Within r2SCAN, He trapped at a vacancy of Al in Al3Sc in Pm-3m (He next to 8 Al and 4 Sc) (remark: not checked against measurements) is found to have a binding energy of interstitial He to the vacancy (positive if they attract, without zero-point energy) of 1.70 eV and a binding energy of interstitial He to the vacancy (positive if they attract, with zero-point energy) of 1.74 eV.